ZnZr4N2S in P-6m2 by DFT-r2SCAN -> zinc 3d density of states at the Fermi energy per eV per zinc atom 0.011, zirconium 4d density of states at the Fermi energy per eV per zirconium atom 0.51, nitrogen 2p density of states at the Fermi energy per eV per nitrogen atom 0.052, sulfur 3p density of states at the Fermi energy per eV per sulfur atom 0.063
MgIn2Sn5 in Imm2 by DFT-r2SCAN -> mean Mg Bader volume 9.0 Å^3, mean In Bader volume 25.5 Å^3, mean Sn Bader volume 30.0 Å^3
HfTi2Ni3PdAs4 in Pm by DFT-r2SCAN -> Vzz at the Hf nucleus -10.1 ×10²¹ V/m², quadrupole asymmetry parameter for hafnium 0.18, absolute value of the nuclear quadrupole coupling constant of hafnium 822 MHz, highest pure quadrupole resonance frequency of hafnium 175 MHz
Ba4ZrV3O12 in C2 by r2SCAN+U -> net magnetization 0.0 μB/atom
Fe2Si in Pnma by DFT-r2SCAN -> Vzz at the Si nucleus -2.02 ×10²¹ V/m², quadrupole asymmetry parameter for silicon 0.30
BaNbV2O8 in P-3m1 by r2SCAN+U -> CIELAB lightness L* 39, CIELAB a* -1, yellowness (b*) -6, CIELAB chroma C* 6
Sc4ZnAl3 in R-3m by DFT-r2SCAN -> absorptive part of the interband relative permittivity at 0.5 eV 3.0, absorptive part of the interband relative permittivity at 0.75 eV 8.3, absorptive part of the interband relative permittivity at 1 eV 11, absorptive part of the interband relative permittivity at 1.25 eV 17, absorptive part of the interband relative permittivity at 1.5 eV 39, absorptive part of the interband relative permittivity at 2 eV 28
CsAgCl4 in C2/c by r2SCAN+rVV10 -> density-of-states mass of conduction electrons 7.3 m0, conduction band effective density of states Nc at 300 K 4.9e+20 per cm³, energy offset of the second conduction band from the first 0.03 eV, effective mass of a hole (m*h) 6.0 m0, mh* (DOS) 8.1 m0, effective density of states in the valence band at 300 K 5.8e+20 per cm³
Ti10Ga6N in P-31m by DFT-r2SCAN -> shear modulus 90.0 GPa, elastic modulus (E) 221 GPa, ν 0.23, crystal density 5.79 g/cm3, inverse volume compressibility 133 GPa, AU 0.12
CsNaMoS4 in P2_1/m by r2SCAN+rVV10 -> energy above the hull (EAH) 34 meV atom⁻¹, cohesive energy (E_coh) 3.95 eV atom⁻¹, crystal density 3.19 g/cm3
BaAgP in P-6m2 by r2SCAN+rVV10 -> computed direct gap Eg^dir 1.01 eV
Li3Sc3USe8 in R-3m by r2SCAN shifted to the HSE06 gap -> long-wavelength index of refraction 2.57, ε_inf 6.62, optical constant n at 589 nm 2.28, optical birefringence (λ → ∞) 0.308, birefringence at a wavelength of 589 nm 1.211, photon energy at which the direct absorption coefficient reaches 1 μm⁻¹ 1.84 eV
Na6CrCl8 in I4/mmm by DFT-HSE06 -> computed direct gap Eg^dir 3.23 eV
LiPuHfS4 in Imma by DFT-HSE06 -> computed direct gap Eg^dir 1.41 eV
La3Ni3Bi in P63/m by DFT-r2SCAN -> number of 5d electrons per lanthanum atom in filled states 2.2, centre of gravity of the occupied La 5d states with respect to the Fermi energy -1.88 eV, number of 4f electrons per lanthanum atom in filled states 0.2, centre of gravity of the occupied La 4f states with respect to the Fermi energy -1.47 eV, number of 3d electrons per nickel atom in filled states 8.8, centre of gravity of the occupied Ni 3d states with respect to the Fermi energy -1.87 eV
Ca2Pd3Au4 in Fmmm by DFT-r2SCAN -> absorptive part of the interband relative permittivity at 3 eV 7.6, absorptive part of the interband relative permittivity at 5 eV 5.5
K2TcI4Br2 in C2/m by r2SCAN+rVV10 shifted to the HSE06 gap -> refractive index at 589 nm in a direction 15° from the a axis 2.51, b-axis refractive index at 589 nm 2.80, refractive index at 589 nm at 59° to the c axis 3.08
YMn2Al10 in Cmcm by DFT-r2SCAN -> yttrium 4d density of states at the Fermi energy per eV per yttrium atom 0.50, manganese 3d density of states at the Fermi energy per eV per manganese atom 0.80, aluminum 3p density of states at the Fermi energy per eV per aluminum atom 0.18
YTi2TaO8 in C2/m by r2SCAN shifted to the HSE06 gap -> photon energy at which the direct absorption coefficient reaches 1 μm⁻¹ 4.38 eV, computed E_onset − Eg 0.42 eV, photon energy at which the direct absorption coefficient reaches 10 μm⁻¹ 4.81 eV, optical absorption coefficient for vertical transitions at a wavelength of 589 nm 0.00 per μm, theoretical maximum power conversion efficiency of a 0.5 μm thick solar cell from direct absorption 0.0 %
Nb2Ni3Ga in P6_3/mmc by DFT-r2SCAN -> E_f -0.3 eV atom⁻¹
Y4Cu3In in R-3m by DFT-r2SCAN -> mean Y Bader volume 17.2 Å^3, mean Cu Bader volume 25.8 Å^3, mean In Bader volume 32.4 Å^3
SrLaCuTe2Se in Cmcm by r2SCAN+rVV10 shifted to the HSE06 gap -> index of refraction for a-polarized light (589 nm) 3.22, b-axis refractive index at 589 nm 3.34, refractive index along the c axis at 589 nm 3.19
MoRuZn in I4mm by DFT-r2SCAN -> absorptive part of the interband relative permittivity at 3 eV 25, absorptive part of the interband relative permittivity at 5 eV 12
ScPd3Al2 in P4/mmm by DFT-r2SCAN -> shear modulus 48.3 GPa, elastic modulus (E) 131 GPa, ν 0.35, crystal density 7.54 g/cm3, inverse volume compressibility 149 GPa, AU 2.5
Rh2TaSi in I4/mmm by DFT-r2SCAN -> average volume per atom 14 Å^3/atom
KNiScF6 in Imma by r2SCAN+U -> electron effective mass m* 3.70 m0
Li5Ni3Mn2O10 in P-1 by r2SCAN+U -> density-of-states mass of conduction electrons 11 m0, conduction band effective density of states Nc at 300 K 9.2e+20 per cm³, splitting between the lowest CB and the next like-spin CB 1.46 eV, effective mass of a hole (m*h) 5.6 m0, mh* (DOS) 9.9 m0, effective density of states in the valence band at 300 K 7.8e+20 per cm³
Gd2Cl3 in C2/m by r2SCAN+rVV10 -> magnetic transition temperature from mean-field theory (MFT) 286 K, paramagnetic Curie temperature θp -362 K [measured: Curie-Weiss temperature = -180 K]
Sc7Zr2 in Cmcm by DFT-r2SCAN (remark: metallic, and in good metals electrons carry most of the heat) -> ratio of bulk to shear moduli (K/G) 1.75, longitudinal elastic wave velocity (vl) 5.49 km s⁻¹, sound velocity vT (shear mode) 3.12 km s⁻¹, average sound velocity 3.47 km s⁻¹, TD 356 K, minimum phonon thermal conductivity 0.78 W/(m K)
Ca2LuSbO6 in R-3 by DFT-r2SCAN -> average volume per atom 13 Å^3/atom
Sc3Ag2Ga3 in Cmcm by DFT-r2SCAN -> shortest Ga–Ga bond length 2.46 Å, nearest-neighbour Ag–Ga distance 2.55 Å, nearest-neighbour Sc–Ga distance 2.83 Å
Y2Ga3Ge2 in C2/m by DFT-r2SCAN -> Vzz at the Y nucleus 1.68 ×10²¹ V/m², quadrupole asymmetry parameter for yttrium 0.74, Vzz at the Ge nucleus 6.98 ×10²¹ V/m², quadrupole asymmetry parameter for germanium 0.66, absolute value of the nuclear quadrupole coupling constant of germanium 33.1 MHz, highest pure quadrupole resonance frequency of germanium 5.31 MHz